Calculated properties

crystal & symmetry & method & bulk modulus B [GPa] \\
\hline
ZrPdAl & Amm2, #38 & DFT-r2SCAN & 144 \\
CsIn$_{3}$O$_{5}$ & Pnma, #62 & DFT-r2SCAN & 88 \\